First-principles data

With r2SCAN, we obtain for monoclinic lanthanum gallium oxide (space group P2₁/m) a crystallographic density Dx of 6.26 g/cm³ and a cohesive energy of 5.97 eV per atom. In the lab, LaGaO3 (perovskite, Pnma) shows a density of 7.208 g/cm³ (from unit-cell volume). Calculations on tetragonal BaTi₅GaN₂ (space group P4/mmm) with r2SCAN yield a crystallographic density Dx of 4.77 g/cm³, an energy above the convex hull of competing phases of 319 meV per atom, a cohesive energy of 5.03 eV per atom and a total DOS at the Fermi energy of 0.74 per eV per atom. With r2SCAN+rVV10, we obtain for Cu3AlAs2 (space group Amm2) a crystallographic density Dx of 6.19 g/cm³, an energy above the convex hull of competing phases of 36 meV per atom, a cohesive energy of 3.88 eV per atom and a total DOS at the Fermi energy of 0.23 per eV per atom. Calculations on monoclinic Ba₃MgTe₄ (space group P2₁/m) with r2SCAN+rVV10 yield a crystallographic density Dx of 5.09 g/cm³, an energy above the convex hull of competing phases of 20 meV per atom and a cohesive energy of 4.14 eV per atom. With r2SCAN+U, we obtain for monoclinic ZnPtCrO₃ (space group Cm) a crystallographic density Dx of 8.80 g/cm³, an energy above the convex hull of competing phases of 109 meV per atom and a total DOS at the Fermi energy of 0.35 per eV per atom. With r2SCAN, we obtain for tetragonal CoAl₃ (space group P4₂/mnm) (spin-unpolarized) a crystallographic density Dx of 3.88 g/cm³, a cohesive energy of 4.21 eV per atom and a total DOS at the Fermi energy of 0.205 per eV per atom. Calculations on monoclinic Au₂Al₃Si₅ (space group P2/c) with r2SCAN yield a crystallographic density Dx of 5.29 g/cm³, an energy above the convex hull of competing phases of 50 meV per atom, a cohesive energy of 4.27 eV per atom and a total DOS at the Fermi energy of 0.16 per eV per atom. Calculations on Ga2C4N4(N2)(CN2)2 (space group Cmcm) with r2SCAN+rVV10 yield a crystallographic density Dx of 2.69 g/cm³, an energy above the convex hull of competing phases of 166 meV per atom, a cohesive energy of 5.58 eV per atom and a total DOS at the Fermi energy of 0.07 per eV per atom. With r2SCAN, we obtain for triclinic Cu₂Hf₂O₅ (space group P1̄) a crystallographic density Dx of 8.80 g/cm³, an energy above the convex hull of competing phases of 95 meV per atom and a cohesive energy of 6.47 eV per atom. With r2SCAN, we obtain for tetragonal NbCrPt₅ (space group P4/nmm) a crystallographic density Dx of 17.44 g/cm³, an energy above the convex hull of competing phases of 6 meV per atom, a cohesive energy of 6.06 eV per atom and a total DOS at the Fermi energy of 0.54 per eV per atom. Calculations on CrIrSi2 (space group P21/m) with r2SCAN yield a crystallographic density Dx of 9.09 g/cm³, an energy above the convex hull of competing phases of 131 meV per atom, a cohesive energy of 5.40 eV per atom and a total DOS at the Fermi energy of 0.29 per eV per atom. With r2SCAN, we obtain for trigonal MgNpRuO₆ (space group P3̄1c) a crystallographic density Dx of 7.18 g/cm³ and a cohesive energy of 5.62 eV per atom. Calculations on monoclinic Mg₃AgSb₃ (space group P2₁/m) with r2SCAN+rVV10 yield a crystallographic density Dx of 5.04 g/cm³, an energy above the convex hull of competing phases of 147 meV per atom, a cohesive energy of 2.63 eV per atom and a total DOS at the Fermi energy of 0.36 per eV per atom. Calculations on BaIn2ZrSe6 (space group P-1) with r2SCAN yield a crystallographic density Dx of 5.00 g/cm³ and an energy above the convex hull of competing phases of 43 meV per atom. With r2SCAN+rVV10, we obtain for triclinic ZnSnWSe₅ (space group P1) a crystallographic density Dx of 6.57 g/cm³, an energy above the convex hull of competing phases of 44 meV per atom, a cohesive energy of 3.94 eV per atom and a total DOS at the Fermi energy of 0.15 per eV per atom. With r2SCAN+rVV10, we obtain for monoclinic GeSb₂Se₆ (space group Cm) a crystallographic density Dx of 5.37 g/cm³, an energy above the convex hull of competing phases of 42 meV per atom and a cohesive energy of 3.09 eV per atom. Calculations on monoclinic MgPdInSb₃ (space group P2₁) with r2SCAN+rVV10 yield a crystallographic density Dx of 6.75 g/cm³, an energy above the convex hull of competing phases of 167 meV per atom, a cohesive energy of 3.11 eV per atom and a total DOS at the Fermi energy of 0.29 per eV per atom. With r2SCAN, we obtain for orthorhombic V₄As₃ (space group Cmcm) (spin-unpolarized) a crystallographic density Dx of 6.94 g/cm³, a cohesive energy of 4.45 eV per atom and a total DOS at the Fermi energy of 0.761 per eV per atom. With r2SCAN+rVV10, we obtain for Ag2ZrS3 (space group Cmc21) (no spin) a crystallographic density Dx of 5.25 g/cm³ and a cohesive energy of 4.53 eV per atom. With r2SCAN+rVV10, we obtain for tetragonal TiRu₂O₇ (space group P4₂/mmc) a crystallographic density Dx of 4.95 g/cm³, an energy above the convex hull of competing phases of 123 meV per atom and a cohesive energy of 5.47 eV per atom. With r2SCAN, we obtain for orthorhombic MnCoRu₆ (space group Pmm2) a crystallographic density Dx of 11.27 g/cm³, an energy above the convex hull of competing phases of 85 meV per atom, a cohesive energy of 5.68 eV per atom and a total DOS at the Fermi energy of 0.62 per eV per atom. Calculations on tetragonal FeIr (space group I4₁/amd) with r2SCAN yield a crystallographic density Dx of 15.57 g/cm³, an energy above the convex hull of competing phases of 104 meV per atom, a cohesive energy of 5.99 eV per atom and a total DOS at the Fermi energy of 0.69 per eV per atom. With r2SCAN, we obtain for GaMo3O6 (space group P1) a crystallographic density Dx of 5.04 g/cm³, an energy above the convex hull of competing phases of 260 meV per atom and a cohesive energy of 5.37 eV per atom. Calculations on monoclinic Rb₃Ni₂Cl₉ (space group P2/c) with r2SCAN yield a crystallographic density Dx of 3.08 g/cm³ and a cohesive energy of 3.10 eV per atom.